ordered In<sub>0.5</sub>Al<sub>1.5</sub>NAs (space group P3m1, no. 156), +3.6% shear strain between [1-100] and [11-20] by r2SCAN meta-GGA → ⟨d<sub>NN</sub>⟩ 2.143 angstrom, minimum distance from N to its nearest neighbors 1.877 angstrom, maximum first-shell bond length around nitrogen 2.271 angstrom
Co<sub>2</sub>Sn<sub>3</sub> (space group P-3m1, no. 164), on the lattice of Co2In3 by r2SCAN meta-GGA → ⟨d<sub>NN</sub>⟩ 2.657 angstrom, d<sub>avg</sub> (Sn site to first-shell neighbours) 2.859 angstrom
strontium hexafluoroplumbate(IV) (space group R-3, no. 148), on the lattice of SrSnF6 by DFT (PBEsol) → ⟨d<sub>NN</sub>⟩ 2.116 angstrom, average distance from the Pb site to its 6 nearest neighbors 2.076 angstrom
GeSc<sub>2</sub> (space group P4/nmm, no. 129), on the lattice of Ti2Ge by r2SCAN meta-GGA → ⟨d<sub>NN</sub>⟩ 2.611 angstrom, d<sub>avg</sub> (Sc site to first-shell neighbours) 2.663 angstrom
C<sub>2</sub>NbSc (space group R-3m, no. 166), on the lattice of TiNbC2 by r2SCAN meta-GGA → ⟨d<sub>NN</sub>⟩ 2.189 angstrom, average distance from the Sc site to its 6 nearest neighbors 2.236 angstrom
ordered GaP<sub>0.2</sub>As<sub>0.8</sub> (space group I-4m2, no. 119), on the lattice of In5PAs4 by r2SCAN meta-GGA → ⟨d<sub>NN</sub>⟩ 2.622 angstrom, average distance from the Ga site to its 4 nearest neighbors 2.628 angstrom
SSe<sub>3</sub>SnTa (space group P3m1, no. 156), +4.5% shear strain between [11-20] and [1-100] by r2SCAN+D3(BJ) → ⟨d<sub>NN</sub>⟩ 2.587 angstrom, minimum distance from Se to its nearest neighbors 2.609 angstrom, maximum first-shell bond length around selenium 2.681 angstrom
Cu<sub>2</sub>InMg<sub>3</sub> (space group P4/mmm, no. 123), on the lattice of Mg3Au2In by r2SCAN meta-GGA → ⟨d<sub>NN</sub>⟩ 2.859 angstrom, average distance from the Cu site to its 14 nearest neighbors 3.024 angstrom
S<sub>5</sub>SeSnTi<sub>2</sub> (space group P3m1, no. 156), on the lattice of Hf2SnS5Se by r2SCAN+D3(BJ) → ⟨d<sub>NN</sub>⟩ 2.520 angstrom, average distance from the Ti site to its 6 nearest neighbors 2.506 angstrom
niobium monoselenide (space group P-6m2, no. 187), on the lattice of NbS by r2SCAN meta-GGA → ⟨d<sub>NN</sub>⟩ 2.525 angstrom, average distance from the Se site to its 6 nearest neighbors 2.525 angstrom
Rb3WO3F3 (space group R3), on the lattice of K3WO3F3 by r2SCAN meta-GGA → ⟨d<sub>NN</sub>⟩ 2.130 angstrom, average distance from the Rb site to its 6 nearest neighbors 2.759 angstrom
ZnTlAsSe (space group R3m), on the lattice of ZnInAsSe by r2SCAN meta-GGA → ⟨d<sub>NN</sub>⟩ 2.488 angstrom, average distance from the Tl site to its 4 nearest neighbors 2.627 angstrom
Lu<sub>3</sub>MgO (space group Pm-3m, no. 221), +3% biaxial strain in the (111) plane, other dimensions held by r2SCAN meta-GGA → ⟨d<sub>NN</sub>⟩ 2.582 angstrom, minimum distance from Lu to its nearest neighbors 2.391 angstrom, maximum first-shell bond length around lutetium 2.391 angstrom
RbS<sub>2</sub>Sc (space group R-3m, no. 166), on the lattice of RbYS2 by DFT (PBEsol) → ⟨d<sub>NN</sub>⟩ 2.848 angstrom, average distance from the Sc site to its 6 nearest neighbors 2.674 angstrom
OsAlCl6 (space group R-3m), on the lattice of OsTlCl6 by r2SCAN meta-GGA → ⟨d<sub>NN</sub>⟩ 2.273 angstrom, average distance from the Al site to its 14 nearest neighbors 3.647 angstrom
ordered AlSI<sub>0.5</sub>Br<sub>0.5</sub> (space group Cm, no. 8), +2.4% shear strain between [010] and [100] by HSE06+D3 → ⟨d<sub>NN</sub>⟩ 2.310 angstrom, minimum distance from S to its nearest neighbors 2.304 angstrom, maximum first-shell bond length around sulfur 2.311 angstrom
ordered SnMoS<sub>0.5</sub>Se<sub>3.5</sub> (space group P3m1, no. 156), on the lattice of Ti2Mo2SSe7 by r2SCAN+rVV10 → ⟨d<sub>NN</sub>⟩ 2.593 angstrom, average distance from the Sn site to its 6 nearest neighbors 2.679 angstrom
Ga<sub>3</sub>N<sub>5</sub>Ti<sub>2</sub> (space group Imm2, no. 44), on the lattice of Sc2Ga3N5 by DFT (PBEsol) → ⟨d<sub>NN</sub>⟩ 1.994 angstrom, average distance from the Ti site to its 4 nearest neighbors 2.021 angstrom
CaLi<sub>2</sub>Rb<sub>2</sub>Se<sub>4</sub>Zn (space group C222, no. 21), +1.12% shear strain between [010] and [001] by r2SCAN meta-GGA → ⟨d<sub>NN</sub>⟩ 2.768 angstrom, minimum distance from Se to its nearest neighbors 2.497 angstrom, maximum first-shell bond length around selenium 2.777 angstrom
ordered CdS<sub>0.25</sub>Se<sub>0.25</sub>Te<sub>0.5</sub> (space group P-42m, no. 111), +2.25% shear strain between [001] and [100] by HSE06 hybrid DFT → ⟨d<sub>NN</sub>⟩ 2.659 angstrom, minimum distance from Se to its nearest neighbors 2.686 angstrom, maximum first-shell bond length around selenium 2.689 angstrom
SiGeO4 (space group Cc), +1.6% biaxial strain in the (001) plane, other dimensions held by r2SCAN meta-GGA (remark: doubtful: two programs disagree under PBEsol) → ⟨d<sub>NN</sub>⟩ 1.639 angstrom, maximum first-shell bond length around silicon 1.623 angstrom
lutetium orthoarsenate (space group P2/c, no. 13), on the lattice of LuVO4 by DFT (PBEsol) → ⟨d<sub>NN</sub>⟩ 1.805 angstrom, average distance from the As site to its 4 nearest neighbors 1.738 angstrom
OSc<sub>2</sub>Zn (space group R3m, no. 160), on the lattice of MgSc2O by r2SCAN meta-GGA → ⟨d<sub>NN</sub>⟩ 2.487 angstrom, average distance from the Zn site to its 12 nearest neighbors 3.192 angstrom
TiNH (space group F-43m), on the lattice of ZrNH by r2SCAN meta-GGA → ⟨d<sub>NN</sub>⟩ 2.169 angstrom, average distance from the Ti site to its 8 nearest neighbors 2.169 angstrom
potassium metatantalate (space group Pm-3m, no. 221), +1.2% shear strain between [001] and [110] by r2SCAN meta-GGA → ⟨d<sub>NN</sub>⟩ 2.158 angstrom, minimum distance from O to its nearest neighbors 1.995 angstrom, maximum first-shell bond length around oxygen 1.995 angstrom
As<sub>3</sub>Ga<sub>7</sub>N<sub>2</sub>P<sub>2</sub> (space group R3m, no. 160), +1.5% biaxial strain in the (0001) plane, other dimensions held by r2SCAN meta-GGA → ⟨d<sub>NN</sub>⟩ 2.231 angstrom, minimum distance from Ga to its nearest neighbors 1.946 angstrom, maximum first-shell bond length around gallium 2.451 angstrom
Y2C electride (space group R-3m), +3% shear strain between [11-20] and [1-100] by r2SCAN meta-GGA → ⟨d<sub>NN</sub>⟩ 2.466 angstrom, minimum distance from C to its nearest neighbors 2.466 angstrom, maximum first-shell bond length around carbon 2.506 angstrom
Al<sub>2</sub>Se<sub>4</sub>Sr (space group I422, no. 97), on the lattice of CaAl2Se4 by r2SCAN meta-GGA → ⟨d<sub>NN</sub>⟩ 2.504 angstrom, average distance from the Sr site to its 8 nearest neighbors 3.214 angstrom
ordered InAl<sub>0.5</sub>Ga<sub>0.5</sub>S<sub>3</sub> (space group P1, no. 1), on the lattice of In2AlGaSe6 by DFT (PBEsol) → ⟨d<sub>NN</sub>⟩ 2.301 angstrom, d<sub>avg</sub> (S site to first-shell neighbours) 2.413 angstrom
AgHf<sub>2</sub>Zr (space group P4/mmm, no. 123), on the lattice of Hf2NbAg by r2SCAN meta-GGA → ⟨d<sub>NN</sub>⟩ 2.930 angstrom, average distance from the Zr site to its 8 nearest neighbors 2.998 angstrom
ordered In<sub>0.2</sub>Al<sub>0.8</sub>As<sub>0.2</sub>Sb<sub>0.8</sub> (space group R3m, no. 160), +1.5% uniaxial strain along [11-20], other dimensions held by r2SCAN meta-GGA → ⟨d<sub>NN</sub>⟩ 2.636 angstrom, minimum distance from Sb to its nearest neighbors 2.662 angstrom, maximum first-shell bond length around antimony 2.828 angstrom
CGe<sub>4</sub>Pb (space group P3m1, no. 156), on the lattice of SnGe4C by r2SCAN meta-GGA → ⟨d<sub>NN</sub>⟩ 2.268 angstrom, average distance from the Pb site to its 4 nearest neighbors 2.626 angstrom